When MgPd3O6 [Cmmm, no. 65] is calculated with r2SCAN, the effective mass of electrons is 1.36 m_e. When PbHgSSe [P3m1] is calculated with TM (remark: doubtful), the effective mass of electrons is 0.18 m_e. When MgCa5Se6 [Cm, no. 8] is calculated with r2SCAN, the effective mass of electrons is 0.31 m_e. We ran PBEsol on AlInPSb [Pmc21, no. 26] and found that its effective mass of electrons is 0.10 m_e. When SrHOBr [P63mc, no. 186] is calculated with vdW-DF2, the effective mass of electrons is 0.35 m_e. We ran HSE06 on Rb2GeF2Cl4 [I4/mmm, no. 139] and found that its effective mass of electrons is 0.66 m_e. When CdSr2P2 [P3m1, no. 156] is calculated with PBEsol, the effective mass of electrons is 0.06 m_e. We ran LDA on ordered Sc0.5In0.5N [C2/m, no. 12] and found that its effective mass of electrons is 0.44 m_e.